Calculated properties

Q: What does DFT-PBEsol give for the band of the antisymmetric Si-N stretch of NH bonded to two Si (one mode per cell) at the reacting site after the step N-H* + SiMe3(NMe2) → N-SiMe3* + HNMe2 on β-Si3N4(10-10) with 4.5 NH2/nm² and 4.5 NH/nm² (1.3 nm² surface cell) (remark: the product may have lower forms)?
A: The avg. bond length (stretching bonds) is 1.742 angstrom.

Q: What does rev-vdW-DF2 give for the band of the antisymmetric C-H stretch of CH3 bonded to N (2 modes per cell) at the reacting site after the step SiMe3(NMe2) → SiMe3* + NMe2* on uncovered (110) face of molybdenum (1.1 nm² surface cell) (remark: the product may have lower forms)?
A: The avg. bond length (stretching bonds) is 1.109 angstrom.

Task: estimate the rev-vdW-DF2 result for the band of the O-H stretch of hydrogen-bonded OH bonded to three Al (3 modes per cell) at the reacting site before the step O-H* + SiMe3(NMe2) → O-SiMe3* + HNMe2 on hydroxylated α-Al2O3(1-102), with 4.1 terminal OH and 4.1 bridging OH per nm² (1.2 nm² cell).
Answer: avg. bond length (stretching bonds) 1.030 angstrom

Task: estimate the DFT-PBEsol result for the band of the O-H stretch of weakly hydrogen-bonded OH bonded to Si (the lower in wavenumber of 2 such; 4 modes per cell) at the reacting site before the step O-H* + RuCpEt(CO)2 → O-Ru(C5H5)(CO)2* + C2H6 on α-cristobalite SiO2(101) with 4.9 single silanols per nm² (1.6 nm² cell).
Answer: avg. bond length (stretching bonds) 0.985 angstrom

Q: What does DFT-PBEsol give for the band of the symmetric C-H stretch of CH3 bonded to C (the higher in wavenumber of 2 such; one mode per cell) at the reacting site before the step ZnEt* → Zn* + Et* (earlier: ZnEt2 dissociates at its bond to Et) on uncovered (111) face of iridium (1.0 nm² surface cell)?
A: The avg. bond length (stretching bonds) is 1.106 angstrom.

Task: estimate the r2SCAN+rVV10 result for the band of the antisymmetric Hf-N stretch of N bonded to two C and Hf (mixed with the skeletal bend at N bonded to two C and Hf; rock of CH3 bonded to N; one mode per cell) at the reacting site after the step Hf(NMe2)4 → Hf(NMe2)3* + NMe2* on (2×2)-O/Ru(0001), 0.25 ML in hcp hollow sites (1.0 nm² surface cell) (remark: the product may have lower forms).
Answer: avg. bond length (stretching bonds) 2.063 angstrom, bond-projected interatomic force constant in Cartesian coordinates 14.2 eV/Å² and contribution of the assigned motion to the band 30 %

Q: What does r2SCAN+rVV10 give for the band of the Ge-H stretch of GeH bonded to three Si (one mode per cell) at the reacting site after the step Si-H* + Hf(NEtMe)4 → Si-Hf(NEtMe)3* + HNEtMe on Si0.5Ge0.5(100)-(2×1), with one H on each dimer atom (1.2 nm² cell) (remark: one random arrangement of the alloy; the product may have lower forms)?
A: The avg. bond length (stretching bonds) is 1.545 angstrom and the bond-projected interatomic force constant in Cartesian coordinates is 14.5 eV/Å².

Q: What does DFT-PBEsol give for the band of the Si-H stretch of SiH bonded to three Si (6 modes per cell) at the reacting site before the step Si-H* + Ru(EtCp)(dmpd) → Si-Ru(EtCp)* + Hdmpd (dmpd = 2,4-dimethylpentadienyl) on H-saturated Si(100)-2×1 (two H per dimer, one on each Si) (1.2 nm² surface cell)?
A: The avg. bond length (stretching bonds) is 1.506 angstrom.

Q: What does r2SCAN+rVV10 give for the band of the C-C stretch of CH3 bonded to C (mixed with the rock of CH3 bonded to C; skeletal bend at S bonded to C and three W; one mode per cell) at the reacting site after the step EtSH → SEt* + H* (EtSH dissociates at a bond to H) on bare W(110) (1.1 nm² cell) (remark: the product may have lower forms)?
A: The avg. bond length (stretching bonds) is 1.510 angstrom, the bond-projected interatomic force constant in Cartesian coordinates is 19.2 eV/Å² and the contribution of the assigned motion to the band is 61 %.

Q: What does DFT-PBEsol give for the band of the Ru-C stretch of CH bonded to two C and Ru (mixed with the antisymmetric Hf-O stretch of O bonded to three Hf and Ru; symmetric Hf-O stretch of O bonded to two Hf and Ru; one mode per cell) at the reacting site after the step O-H* + RuCp2 → O-Ru(C5H5)* + CpH on hydroxylated m-HfO2(-111) surface (OH coverage: 2.3 nm⁻² terminal, 2.3 nm⁻² bridging) (1.3 nm² surface cell) (remark: the product may have lower forms)?
A: The avg. bond length (stretching bonds) is 2.128 angstrom.

Q: What does DFT-PBEsol give for the band of the antisymmetric Si-C stretch of CH3 bonded to Si (mixed with the rock of CH3 bonded to Si; one mode per cell) at the reacting site after the step O-H* + SiMe3(NMe2) → O-SiMe3* + HNMe2 on hydroxylated bixbyite In2O3(111) slab carrying 3.4 bridge-bonded OH per nm² (1.8 nm² surface cell) (remark: the product may have lower forms)?
A: The avg. bond length (stretching bonds) is 1.875 angstrom.

Q: What does r2SCAN+rVV10 give for the band of the Ga-O stretch of OH bonded to Ga (the lower in wavenumber of 2 such; one mode per cell) at the reacting site after the step O-ZrCl3* + H2O → O-ZrCl2(OH)* + HCl (earlier: ZrCl4 binds at O-H and loses Cl as HCl) on amorphous InGaZnO4 with a surface OH density of 6.9 nm⁻² (1.2 nm² surface cell) (remark: one small patch, and a learned potential made the glass; other bonds also changed, which the equation doesn't show; the product may have lower forms)?
A: The avg. bond length (stretching bonds) is 1.816 angstrom and the bond-projected interatomic force constant in Cartesian coordinates is 17.2 eV/Å².